Calculated properties

crystal, symmetry, method, result
Sr3Au3Ga8, C2/m, r²SCAN, unscreened Drude ħω_p 3.69 eV; lowest bare plasma energy over all polarisations 3.13 eV; ħω of the lowest plasmon 12.77 eV; plasmonic FOM (−Re ε/Im ε) at 633 nm 0.52; solar-weighted absorptance of an optically thick sample 33 %; T_lum (film thickness 10 nm) 22 %
Rh4Si3P, Pm, r²SCAN, unscreened Drude ħω_p 3.45 eV; lowest bare plasma energy over all polarisations 1.74 eV; ħω of the lowest plasmon 21.04 eV; solar-weighted absorptance of an optically thick sample 55 %; T_lum (film thickness 10 nm) 23 %; width of the photon-energy range with hyperbolic dispersion 0.51 eV
Hf12In3Bi, P4/mmm, r²SCAN, unscreened Drude ħω_p 2.86 eV; lowest bare plasma energy over all polarisations 2.48 eV; ħω of the lowest plasmon 16.64 eV; plasmonic FOM (−Re ε/Im ε) at 633 nm 0.26; solar-weighted absorptance of an optically thick sample 39 %; T_lum (film thickness 10 nm) 24 %
Ba3Ge2Si2, C2/m, r²SCAN, unscreened Drude ħω_p 2.26 eV; lowest bare plasma energy over all polarisations 1.34 eV; ħω of the lowest plasmon 10.94 eV; solar-weighted absorptance of an optically thick sample 56 %; T_lum (film thickness 10 nm) 42 %; width of the photon-energy range with hyperbolic dispersion 0.00 eV
Sc2Ag3Ga2, Cmmm, r²SCAN, unscreened Drude ħω_p 3.76 eV; lowest bare plasma energy over all polarisations 3.32 eV; ħω of the lowest plasmon 11.86 eV; solar-weighted absorptance of an optically thick sample 42 %; T_lum (film thickness 10 nm) 22 %; width of the photon-energy range with hyperbolic dispersion 0.00 eV
CaMg2Ga, P4/nmm, r²SCAN, unscreened Drude ħω_p 4.73 eV; lowest bare plasma energy over all polarisations 1.68 eV; ħω of the lowest plasmon 11.66 eV; plasmonic FOM (−Re ε/Im ε) at 633 nm 0.72; solar-weighted absorptance of an optically thick sample 28 %; T_lum (film thickness 10 nm) 23 %
LaYNi2Ge2, P-3m1, r²SCAN, unscreened Drude ħω_p 4.03 eV; lowest bare plasma energy over all polarisations 2.91 eV; ħω of the lowest plasmon 14.20 eV; plasmonic FOM (−Re ε/Im ε) at 633 nm 0.62; solar-weighted absorptance of an optically thick sample 41 %; T_lum (film thickness 10 nm) 44 %
NiRhO4, P2/m, r²SCAN+U, unscreened Drude ħω_p 3.06 eV; lowest bare plasma energy over all polarisations 2.25 eV; ħω of the lowest plasmon 9.90 eV; plasmonic FOM (−Re ε/Im ε) at 633 nm 0.25; solar-weighted absorptance of an optically thick sample 54 %; T_lum (film thickness 10 nm) 48 %
Pd3Au7, C2/m, r²SCAN, unscreened Drude ħω_p 6.41 eV; lowest bare plasma energy over all polarisations 6.07 eV; ħω of the lowest plasmon 23.35 eV; plasmonic FOM (−Re ε/Im ε) at 633 nm 0.47; solar-weighted absorptance of an optically thick sample 34 %; T_lum (film thickness 10 nm) 30 %
Mg2Pt3In, Cmmm, r²SCAN, unscreened Drude ħω_p 6.56 eV; lowest bare plasma energy over all polarisations 5.12 eV; ħω of the lowest plasmon 15.20 eV; plasmonic FOM (−Re ε/Im ε) at 633 nm 0.38; solar-weighted absorptance of an optically thick sample 33 %; T_lum (film thickness 10 nm) 31 %
La2IrGa2, C2/m, r²SCAN, unscreened Drude ħω_p 2.97 eV; lowest bare plasma energy over all polarisations 2.67 eV; ħω of the lowest plasmon 13.04 eV; solar-weighted absorptance of an optically thick sample 43 %; T_lum (film thickness 10 nm) 25 %; width of the photon-energy range with hyperbolic dispersion 0.00 eV
Mg3PdGa3, C2/m, r²SCAN, unscreened Drude ħω_p 5.06 eV; lowest bare plasma energy over all polarisations 3.67 eV; ħω of the lowest plasmon 13.41 eV; plasmonic FOM (−Re ε/Im ε) at 633 nm 0.49; solar-weighted absorptance of an optically thick sample 28 %; T_lum (film thickness 10 nm) 16 %